DFT results

- Ru5Cr in #8, neutral V_{Ru} defect (site 2 of 5), 36-atom cell: PBEsol electronic DOS in a window of about ±0.4 eV centered on the Fermi energy 0.946 states/eV per atom
- Sn2Rh(311) in #225, 11.4 Å film: vdW-DF3-opt1 calculated bandgap 0.00 eV [experiment: bulk Sn2Rh (C16, I4/mcm): band gap = 0 eV (a metal, no gap)]
- Al2Au8Y(110) in #12, 12.1 Å film: HSE06 electronic DOS in a window of about ±0.2 eV centered on the Fermi energy 0.285 states/eV per atom
- Nb2V3Rh in P63/mmc: HISS electronic DOS in a window of about ±0.4 eV centered on the Fermi energy 0.656 states/eV per atom
- MoZr2B6(10-10) in #191, 18.6 Å film: HSE06 calculated bandgap 0.00 eV
- NiPdCo3Fe5 in #99: vdW-DF (remark: doubtful: it includes the strain energy of another functional's geometry) formation energy from the elements 0.02 eV per atom
- PtRh3Te8 in #12, neutral B_{i} defect, 36-atom cell: r2SCAN electronic DOS in a window of about ±0.4 eV centered on the Fermi energy 0.367 states/eV per atom
- ordered Sn0.5Ge0.5Se2, Bi_{Sn} defect in a sheet, 1 in 4: PBEsol work function 5.79 eV